Simulation summary

LDA (CP2K, unrelaxed, basis: double-ζ polarised) run on Σ5(210) grain boundary in Cu (structure 2) with C at interstitial site 1 finished: specific resistance = 0.4735 fΩ m²
HSE06 + spin-orbit coupling run on Ga for Ge in the film (site 1, with 5 Ti and 1 Ge as neighbours) at a contact of amorphous Ti0.50(Si,Ge)0.50 on Si0.5Ge0.5, sample 13 finished: segregation energy from the bulk = -0.889 eV, shift of the electron barrier = -0.0803 eV
DFT-HSE06 run on silicon atom hopping along the O-Si⁴⁺-O linkage in model A of the amorphous SiO2 network (around site 21, Si-O-Si bond angles of 125° and 130°) finished: formation energy relative to the atom in crystalline Si = 3.32 eV, energy change in the hop = 0.412 eV, migration barrier = 0.879 eV
r2SCAN (VASP, free layers: 2, k points: 12, layers: 4) run on O on Ni(111) under +4% strain finished: O adsorption energy at 1/4 ML = -2.77 eV, O adsorption energy from 1/4 to 1/2 ML = -1.99 eV, O adsorption energy from 1/2 to 1 ML = -0.566 eV, change in work function at 1/4 ML = 0.88 eV
PET-MAD (a learned potential) run on Σ5(310) Mo GB with S_Mo at the loose site in a cell enlarged by a factor of 2 finished: segregation energy per defect = -1.55 eV, excess volume = 0.619 Å
PET-MAD (a learned potential) run on Σ13(510) CSL boundary in Mo containing a roomy-site monovacancy and decorated with O in interstitial void 1 finished: segregation energy per defect = -1.46 eV, excess volume = 1.09 Å
PET-MAD (a learned potential) run on a Σ5(210) grain boundary in Cu, second form, with C in hole 1 and O in hole 2 and O in hole 3 and C for its roomy atom finished: segregation energy per defect = -0.995 eV, boundary energy = -1.17 J/m², excess volume = 1.41 Å
HSE06 (VASP, free layers: 2, layers: 4) run on O adsorbed on the Al/Re/Al(111) sandwich structure finished: O adsorption energy at 1/4 ML = -4.10 eV, O adsorption energy from 1/4 to 1/2 ML = -4.21 eV, O adsorption energy from 1/2 to 1 ML = -5.23 eV, change in work function at 1/4 ML = 0.69 eV
a tunnelling model on HSE06 + spin-orbit coupling run on a-Ti0.50(Si,Ge)0.50/Si0.5Ge0.5 contact sample #3 with B_Ge at film site #3 (5 Ti + 2 Ge coordination) finished: log10 of the contact resistivity in Ω cm² = -8.74
PET-MAD (a learned potential, grain ang: 16, relaxed ang: 12) run on Rh Σ9(221) GB + Cl_i (site 1) + Si_i (site 2) finished: segregation energy per defect = -1.32 eV, excess volume = 1.42 Å
PET-MAD (a learned potential) run on a (10-11) grain boundary in Ru with C in hole 1 and C in hole 2 and its roomy atom taken out, in a 2-fold cell finished: segregation energy per defect = -0.37 eV, excess volume = 0.805 Å
r2SCAN (our DFT code, on a learned potential's structure) run on Σ5(210) grain boundary in Cu with S at interstitial site 1 (3-fold supercell) finished: specific resistance = 0.5009 fΩ m²
a tunnelling model on HSE06 + spin-orbit coupling run on In for Si in the film (site 22, with 8 Ti and 2 Si as neighbours) at a contact of amorphous Ti0.50Si0.50 on Si, wide sample 4 finished: log10 of the contact resistivity in Ω cm² = -8.04
DFT-r2SCAN run on In_Si point defect in layer 2 of Si0.5Ge0.5/a-Ni0.50(Si,Ge)0.50 interface sample 4 (site 4, coordination environment: 1 Ni, 2 Ge, 2 Si) finished: volume added by the dopant = 8.89 Å³, energy left once the dopant is taken out = 0.0010 eV, volume change left once the dopant is taken out, in size = 0.18 Å³
a tunnelling model on r2SCAN (our DFT code, on VASP's structure) run on Ga_Si in the film at the a-Ti0.50Si0.50/Si interface (sample 15, site 8, neighbors: 7 Ti, 2 Si) finished: log10 of the contact resistivity in Ω cm² = -8.96
r2SCAN (CP2K, on a learned potential's structure) run on Ru GB (10-11) with interstitial impurities (C at site 1, O at site 3) finished: specific resistance = 1.191 fΩ m²
BEEF-vdW (Quantum ESPRESSO) run on oxygen on -3%-strained Pt_ML/Au(111) finished: O adsorption energy at 1/4 ML = -1.18 eV, O adsorption energy from 1/4 to 1/2 ML = -0.471 eV, O adsorption energy from 1/2 to 1 ML = 0.748 eV, change in work function at 1/4 ML = -0.12 eV, upright O vibration at 1/4 ML = 431 cm⁻¹
PET-MAD (a learned potential) run on Mo Σ3(111) GB with interstitial C at site 2 finished: segregation energy per defect = -1.60 eV, boundary energy = 0.307 J/m², excess volume = 0.363 Å
DFT-r2SCAN run on Sb dopant occupying Si site 3 in plane 2 of an amorphous Ti0.50Si0.50 contact to Si (1 Ti and 4 Si nearest neighbors, sample 17) finished: volume added by the dopant = 10.8 Å³, energy left once the dopant is taken out = 0.00071 eV, volume change left once the dopant is taken out, in size = 0.11 Å³
r2SCAN (VASP, relaxed) run on B-on-Si defect in atomic layer 5 (site 1, next to 4 Si atoms) of the Si/amorphous Ti0.50Si0.50 junction, sample 14 finished: segregation energy from the bulk = -0.699 eV, shift of the electron barrier = 0.855 eV, volume added by the dopant = -12.1 Å³
DFT-r2SCAN run on Ru (20-23) GB with C_i (site 3) + S_Ru (loose site) + vacancy V_Ru (tight site) finished: segregation energy per defect = -1.59 eV, boundary energy = 0.718 J/m², excess volume = 0.873 Å
LDA (SIESTA, on a learned potential's structure, basis: double-ζ polarised, mesh ang: 32, transmission mesh ang: 180) run on a (10-11) grain boundary in Ru with O in hole 2 finished: specific resistance = 0.5349 fΩ m²
PET-MAD (a learned potential) run on oxygen on a monolayer of W on Ru(0001) at +1% strain finished: O adsorption energy at 1/4 ML = -5.20 eV, O adsorption energy from 1/4 to 1/2 ML = -5.20 eV, O adsorption energy from 1/2 to 1 ML = -4.80 eV, upright O vibration at 1/4 ML = 544 cm⁻¹
CCSD(T) at the basis limit run on the insertion of As(NH2) into H3Si-SiH3 finished: insertion barrier = 10.66 kJ/mol, reaction energy = -200.01 kJ/mol, singlet-triplet gap of the attacker = -19.38 kJ/mol